Simulation summary

Task: estimate the DFT (r2SCAN) result for MgCdS2 (space group R3m) (+2% biaxial strain in the (0001) plane).
Answer: reciprocal of the direction-averaged inverse hole effective mass 0.501 m_e, E_strain 5.899 meV/atom and average in-plane stress (tensile positive) 2.047 GPa

Task: estimate the DFT (PBEsol) result for GaBAsSb (space group R3m, no. 160).
Answer: reciprocal of the direction-averaged inverse hole effective mass 0.148 m_e

Q: What does DFT (r2SCAN) give for ordered AlTa₀.₅Nb₀.₅O₄ (space group Pnc2, no. 30) (+1.5% biaxial strain parallel to (100), zero out-of-plane strain)?
A: The reciprocal of the direction-averaged inverse hole effective mass is 1.509 m_e, the E_strain is 7.652 meV/atom and the average in-plane stress (tensile positive) is 8.396 GPa.

Q: What does DFT (PBEsol) give for Ga₅AlAs₆ (space group Cm, no. 8)?
A: The reciprocal of the direction-averaged inverse hole effective mass is 0.088 m_e.